Computed values

When the cubic YPd3(110)/perovskite LaLuO3(100) interface is calculated with r²SCAN+rVV10 with HSE06 band edges (remark: this method failed a lab check: a barrier's change between two metals on one substrate), the electron barrier is 3.19 eV and the hole barrier is 3.37 eV. When the cubic ScPd3(110)/monoclinic MgV2O6(001) interface is calculated with r²SCAN+rVV10 with HSE06 band edges (remark: this method failed a lab check: a barrier's change between two metals on one substrate), the electron barrier is 0.554 eV and the hole barrier is 3.43 eV. We ran r²SCAN+rVV10 with HSE06 band edges on baddeleyite-structured ZrO2(111) covered by In(101) and found that its electron barrier is 0.995 eV. We ran r²SCAN+rVV10 with HSE06 band edges on the cubic ScAl3(100)/cubic AlAs(100) interface, fit 2 (remark: this method failed a lab check: a barrier's change between two metals on one substrate) and found that its electron barrier is 1.13 eV and its hole barrier is 0.852 eV. When P-6m2 MoC(10-10) on Pbam PbZrO3(001) is calculated with r²SCAN+rVV10 with HSE06 band edges (remark: this method failed a lab check: a barrier's change between two metals on one substrate), the electron barrier is 1.48 eV and the hole barrier is 2.05 eV. When the cubic SrTl(110)/tetragonal InGaP2(112) [zincblende (110)] interface, fit 2 is calculated with r²SCAN+rVV10 with HSE06 band edges (remark: this method failed a lab check: a barrier's change between two metals on one substrate), the electron barrier is 0.830 eV and the hole barrier is 0.950 eV. When Ga/Cd2SeTe(110) is calculated with r²SCAN with HSE06 band edges (remark: this method failed a lab check: a barrier's change between two contacts on one III–V crystal; this method failed a lab check: a barrier's change between two nitrides or other such compounds on Si or Ge), the electron barrier is -0.0600 eV and the hole barrier is 1.16 eV. We ran r²SCAN+rVV10 with HSE06 band edges on the rutile IrO2(101)/TiO2(101) [P4_2/mnm] interface (remark: this method failed a lab check: a barrier's change between two metals on one substrate) and found that its electron barrier is 1.48 eV and its hole barrier is 1.89 eV.